Calculations on ScAlN2 (space group P-4m2) (at 1.5 GPa) with B3LYP yield a calculated E_gap of 3.91 eV.
Calculations on Al2K2P2S (space group C2/m, monoclinic) with r²SCAN (remark: doubtful) yield an average electron effective mass of 0.38 m_0.
Calculations on D019 Ir3Mo with r²SCAN yield a lowest optical phonon frequency at Γ (imaginary shown as negative) of 101.3 1/cm.
Calculations on V2TaN3 (space group P4/mmm, tetragonal) (cell parameters taken from TaNb2N3) with r²SCAN (remark: doubtful) yield a lowest optical phonon frequency at Γ (imaginary shown as negative) of -109.2 1/cm.
With r2SCAN+D3(BJ), we obtain for aluminum monotelluride (AlTe) (space group R-3m, rhombohedral) (+1.5% equibiaxial strain in (0001)) an atomic volume of 32.0 Å³ per atom.
With HSE06, we obtain for InGa4N5 (space group Imm2) (on the lattice of InAl4N5) a calculated direct band gap of 2.623 eV. When In0.20Ga0.80N (alloy, P63mc) is measured, the band gap is 2.4 eV (film, 298 K, n-type, corrected for Fermi energy using interpolated electron mass, resonant Raman scattering).
With PBEsol, we obtain for GaAlCa3As4 (space group C2, monoclinic) a direction-averaged hole mass mh (harmonic mean) of 0.213 m_0, a Hill-averaged shear modulus GH of 30.75 GPa, an E_Hill of 77.13 GPa, a maximum phonon frequency at Γ (simulation cell) of 341.9 1/cm, an energy of mixing ΔE_mix (reference states: Ca3Al2As4 and Ca3Ga2As4, both in space group C2/c) of 0.236 meV/atom and a Poisson's ratio (Voigt–Reuss–Hill average) of 0.254.
Calculations on InSbF6 (space group C2/m, monoclinic) (applied [100]–[010] shear of +0.75%) with r²SCAN (remark: doubtful: the cell may not be fully relaxed) yield a static dielectric constant of 9.6.